Pd3ScO6 in Cmmm, orthorhombic | r²SCAN | Pd-4d N(E_F) per eV per Pd atom: 0.44 | Sc-3d N(E_F) per eV per Sc atom: 0.14 | O-2p N(E_F) per eV per O atom: 0.14
ScZr2Fe4Ge4 in Immm, orthorhombic | r²SCAN | Sc-3d N(E_F) per eV per Sc atom: 0.65 | Zr-4d N(E_F) per eV per Zr atom: 0.45 | Fe-3d N(E_F) per eV per Fe atom: 0.74 | Ge-4s N(E_F) per eV per Ge atom: 0.010 | Ge-4p N(E_F) per eV per Ge atom: 0.11
Ta2PtSe2S4 in C2/m, monoclinic | r2SCAN+rVV10 | Pt-5d N(E_F) per eV per Pt atom: 0.11 | Ta-5d N(E_F) per eV per Ta atom: 0.28 | Se-4p N(E_F) per eV per Se atom: 0.092 | S-3p N(E_F) per eV per S atom: 0.043
Ca3PtZn in P2_1/c, monoclinic | r²SCAN | Ca-3d N(E_F) per eV per Ca atom: 0.53 | Pt-5d N(E_F) per eV per Pt atom: 0.12 | Zn-3d N(E_F) per eV per Zn atom: 0.005
LaPtSb in P6_3mc, hexagonal | r2SCAN+rVV10 | La-5d N(E_F) per eV per La atom: 0.35 | La-4f N(E_F) per eV per La atom: 0.032 | Pt-5d N(E_F) per eV per Pt atom: 0.055 | Sb-5s N(E_F) per eV per Sb atom: 0.005 | Sb-5p N(E_F) per eV per Sb atom: 0.078
Sc8IrAg2 in C2/m | r²SCAN | Sc-3d N(E_F) per eV per Sc atom: 0.48 | Ir-5d N(E_F) per eV per Ir atom: 0.11 | Ag-4d N(E_F) per eV per Ag atom: 0.038
CaPdAgGe2 in I-4m2, tetragonal | r²SCAN | Ca-3d N(E_F) per eV per Ca atom: 0.37 | Pd-4d N(E_F) per eV per Pd atom: 0.37 | Ag-4d N(E_F) per eV per Ag atom: 0.11 | Ge-4s N(E_F) per eV per Ge atom: 0.050 | Ge-4p N(E_F) per eV per Ge atom: 0.50
Ba2InBiSb in P2_1/m, monoclinic | r2SCAN+rVV10 | Ba-5d N(E_F) per eV per Ba atom: 0.15 | In-5s N(E_F) per eV per In atom: 0.12 | In-5p N(E_F) per eV per In atom: 0.14 | Bi-6s N(E_F) per eV per Bi atom: 0.022 | Bi-6p N(E_F) per eV per Bi atom: 0.19 | Sb-5s N(E_F) per eV per Sb atom: 0.003
Mg6AgZn2 in P-3m1 | r²SCAN | Ag-4d N(E_F) per eV per Ag atom: 0.022 | Zn-3d N(E_F) per eV per Zn atom: 0.004
Mn2RhAu in Pmmm | r²SCAN | Mn-3d N(E_F) per eV per Mn atom: 0.066 | Rh-4d N(E_F) per eV per Rh atom: 0.12 | Au-5d N(E_F) per eV per Au atom: 0.019
RuIr4Ga5 in P4/mmm, tetragonal | r²SCAN | Ru-4d N(E_F) per eV per Ru atom: 0.36 | Ir-5d N(E_F) per eV per Ir atom: 0.21 | Ga-4s N(E_F) per eV per Ga atom: 0.040 | Ga-4p N(E_F) per eV per Ga atom: 0.062
ScTi2 in Cmcm, orthorhombic | r²SCAN | Sc-3d N(E_F) per eV per Sc atom: 0.39 | Ti-3d N(E_F) per eV per Ti atom: 0.29
LaPdCu in P-6m2, hexagonal | r²SCAN | La-5d N(E_F) per eV per La atom: 1.00 | La-4f N(E_F) per eV per La atom: 0.082 | Pd-4d N(E_F) per eV per Pd atom: 0.15 | Cu-3d N(E_F) per eV per Cu atom: 0.081
Ca8AgN4 in I4/m, tetragonal | r²SCAN | Ag-4d N(E_F) per eV per Ag atom: 0.014 | Ca-3d N(E_F) per eV per Ca atom: 0.18 | N-2p N(E_F) per eV per N atom: 0.086
Dy2MgGe2 in P4/mbm, tetragonal | r²SCAN | Dy-5d N(E_F) per eV per Dy atom: 0.44 | Ge-4s N(E_F) per eV per Ge atom: 0.003 | Ge-4p N(E_F) per eV per Ge atom: 0.13
ScTi2Sn in Cmcm, orthorhombic | r²SCAN | Sc-3d N(E_F) per eV per Sc atom: 1.21 | Ti-3d N(E_F) per eV per Ti atom: 0.52 | Sn-5s N(E_F) per eV per Sn atom: 0.004 | Sn-5p N(E_F) per eV per Sn atom: 0.085
Nb8V2Mo in C2/m, monoclinic | r²SCAN | Nb-4d N(E_F) per eV per Nb atom: 0.87 | V-3d N(E_F) per eV per V atom: 1.22 | Mo-4d N(E_F) per eV per Mo atom: 0.54
Zr3Rh9Sn3Si2 in P-62m, hexagonal | r²SCAN | Zr-4d N(E_F) per eV per Zr atom: 0.41 | Rh-4d N(E_F) per eV per Rh atom: 0.37 | Sn-5s N(E_F) per eV per Sn atom: 0.065 | Sn-5p N(E_F) per eV per Sn atom: 0.21 | Si-3p N(E_F) per eV per Si atom: 0.16
CeMn2Si2 in I4/mmm, tetragonal | r²SCAN | Ce-5d N(E_F) per eV per Ce atom: 0.45 | Ce-4f N(E_F) per eV per Ce atom: 1.24 | Mn-3d N(E_F) per eV per Mn atom: 0.79 | Si-3p N(E_F) per eV per Si atom: 0.22
Sc4Sb3 in C2/m, monoclinic | r²SCAN | Sc-3d N(E_F) per eV per Sc atom: 0.92 | Sb-5s N(E_F) per eV per Sb atom: 0.003 | Sb-5p N(E_F) per eV per Sb atom: 0.067
Zr2FeCo3 in R-3m, rhombohedral | r²SCAN | Zr-4d N(E_F) per eV per Zr atom: 0.83 | Fe-3d N(E_F) per eV per Fe atom: 0.37 | Co-3d N(E_F) per eV per Co atom: 0.57
Sc6SbSe3 in P2_1/m, monoclinic | r²SCAN | Sc-3d N(E_F) per eV per Sc atom: 0.87 | Sb-5s N(E_F) per eV per Sb atom: 0.007 | Sb-5p N(E_F) per eV per Sb atom: 0.052 | Se-4p N(E_F) per eV per Se atom: 0.049
Sc2PuS4 in Cmcm | r²SCAN | Sc-3d N(E_F) per eV per Sc atom: 0.21 | Pu-6d N(E_F) per eV per Pu atom: 0.12 | Pu-5f N(E_F) per eV per Pu atom: 2.30 | S-3p N(E_F) per eV per S atom: 0.024
La2Rh3In in R-3m | r²SCAN | La-5d N(E_F) per eV per La atom: 0.36 | La-4f N(E_F) per eV per La atom: 0.057 | Rh-4d N(E_F) per eV per Rh atom: 0.32 | In-5s N(E_F) per eV per In atom: 0.008 | In-5p N(E_F) per eV per In atom: 0.33
La5SeS4 in Immm | r2SCAN+rVV10 | La-5d N(E_F) per eV per La atom: 0.82 | La-4f N(E_F) per eV per La atom: 0.21 | Se-4p N(E_F) per eV per Se atom: 0.068 | S-3p N(E_F) per eV per S atom: 0.065
Sc5O in C2/c, monoclinic | r²SCAN | Sc-3d N(E_F) per eV per Sc atom: 0.91 | O-2p N(E_F) per eV per O atom: 0.034
Mo2Ga5 in P4/mbm, tetragonal | r²SCAN | Mo-4d N(E_F) per eV per Mo atom: 1.13 | Ga-4s N(E_F) per eV per Ga atom: 0.020 | Ga-4p N(E_F) per eV per Ga atom: 0.15
Ba3Ag2Ga2 in C2/m | r²SCAN | Ba-5d N(E_F) per eV per Ba atom: 0.93 | Ag-4d N(E_F) per eV per Ag atom: 0.029 | Ga-4s N(E_F) per eV per Ga atom: 0.039 | Ga-4p N(E_F) per eV per Ga atom: 0.84
La2Ni4Ga3Ge in P-4m2 | r²SCAN | La-5d N(E_F) per eV per La atom: 0.72 | La-4f N(E_F) per eV per La atom: 0.079 | Ni-3d N(E_F) per eV per Ni atom: 0.56 | Ga-4s N(E_F) per eV per Ga atom: 0.056 | Ga-4p N(E_F) per eV per Ga atom: 0.60 | Ge-4s N(E_F) per eV per Ge atom: 0.019
antiperovskite Lu3AlC | r²SCAN | Lu-5d N(E_F) per eV per Lu atom: 0.12 | Lu-4f N(E_F) per eV per Lu atom: 0.00 | Al-3p N(E_F) per eV per Al atom: 0.060 | C-2p N(E_F) per eV per C atom: 0.007
Cs2LiEuI6 in Fm-3m | r2SCAN+rVV10 | Eu-5d N(E_F) per eV per Eu atom: 0.015 | Eu-4f N(E_F) per eV per Eu atom: 1.87 | I-5p N(E_F) per eV per I atom: 0.77
La2Pd3 in Cmce, orthorhombic | r²SCAN | La-5d N(E_F) per eV per La atom: 0.81 | La-4f N(E_F) per eV per La atom: 0.065 | Pd-4d N(E_F) per eV per Pd atom: 0.19